Computed values

At the harmonic transition-state theory on r²SCAN+rVV10//rev-vdW-DF2 level, the reaction CH3CHCH* → CH3CCH* + H* on Ru(0001) (remark: the same calculation in rev-vdW-DF2 missed its lab check on barriers) shows a log10(k1/s⁻¹), forward step, T = 200 °C of 9.5, a log10(k1/s⁻¹), forward step, T = 300 °C of 10.1, a log10(k1/s⁻¹), forward step, T = 400 °C of 10.6 and a log₁₀(k_−1/s⁻¹), reverse step, per site with θ = 1 for each reacting adsorbate, T = 300 °C of 4.0.